With the study of adsorption in HSE06 (starting from r2SCAN's structures), we obtain for a (10-11)-oriented hexagonal NbB2 surface a ΔE_H* (HSE06) of -0.28 eV.
With RPBE, we obtain for a (121)-oriented Ca3Pd4P4 surface in Immm, No. 71 a H adsorption energy (RPBE) of -0.23 eV.
With HSE06, we obtain for Ba6SrZr(BO3)6 in R-3, No. 148 a calculated smallest direct gap of 5.93 eV and a bandgap calculated with spin–orbit coupling (SOC) of 5.86 eV.
With HSE06, we obtain for MgZn4Se5 in I-4, No. 82 a calculated electronic band gap of 2.7 eV.
With HSE06, as a correction to r2SCAN+rVV10, we obtain for a (001)-oriented monoclinic AlNbO4 surface an ionization energy (HSE06) of 8.32 eV and a depth of the HSE06 conduction band minimum below the vacuum level of 3.21 eV.
With r2SCAN, we obtain for Sr8BeMn3Ge8O4S24 in I-4, No. 82 (remark: the magnetic order is undecided) a maximum local magnetic moment of 4.18 μB, a saturation magnetic polarisation J_s of 0.05 T and an energy advantage of parallel spin alignment over the best alternative arrangement of -9 meV per magnetic atom.
Calculations on Sr3Ga3TaSi2O14 in P321, No. 150 with G₀W₀@r2SCAN yield a calculated fundamental band gap from G₀W₀ of 6.72 eV.
Calculations on a (114)-oriented KCuSn3 surface in I4mm, No. 107 with r2SCAN yield a specific surface energy of 0.5 J m⁻².
With r2SCAN, we obtain for Zr2In3 in P4/m a magnetic moment per atom of 0.0 μ_B/atom.
Calculations on L21 LuCu2In with r2SCAN yield a magnetic moment per atom of 0.0 μ_B/atom.
With r2SCAN+rVV10, we obtain for SrRhSb in Pnma, No. 62 a formation enthalpy of -0.8 eV atom⁻¹.
With the study of a defect (r2SCAN, against HSE06's band edges, with one trapped carrier's self-interaction removed), we obtain for calcium at the yttrium position (Ca_Y) in monoclinic Y2WO6 a formation energy of the defect with the Fermi level at mid-gap, under growth conditions that favour it of 0.56 eV.
With DD-r2SCANH with spin-orbit coupling, we obtain for SrZn2O3 in Immm, No. 71 a calculated electronic band gap of 4.0 eV.
Calculations on Sc8ZrN6 in R-3 with r2SCAN yield an elongation of the equilibrium crystal shape of 1 and a particle flatness (Wulff model) of 1.12.
Calculations on a (111)-oriented TiCoBi surface in F-43m, No. 216 (treated as non-magnetic) with r2SCAN+rVV10 (remark: may be polar) yield a specific surface energy of 1.9 J m⁻².
Calculations on Ti6N in P-31m, No. 162 with r2SCAN+rVV10 yield a magnetic moment per atom of 0.0 μ_B/atom.